- CdHgZn₃S₅ (No. 44): DFT-r2SCAN calculated VBM–CBM gap 1.5 eV
- BaZnO₂ (No. 63): TASK calculated VBM–CBM gap 3.7 eV
- Pb₂HgSeS₂ (No. 15): AM05 (remark: doubtful: the gap is so narrow that the bands may be crossed or inverted) calculated VBM–CBM gap 0.1 eV
- TiTa₄ (No. 166), -1.2% (0001) biaxial strain: mBEEF calculated VBM–CBM gap 0.0 eV
- Zr₂RuZn (No. 123): vdW-DF3-opt1 calculated VBM–CBM gap 0.0 eV
- AlNbO4 (F-43m): evGW0@PBEsol calculated VBM–CBM gap 7.6 eV
- SrCaAgP (No. 216): B3PW91 calculated VBM–CBM gap 0.6 eV
- YSc₃GaN₅ (No. 160): DFT-PBEsol calculated VBM–CBM gap 0.3 eV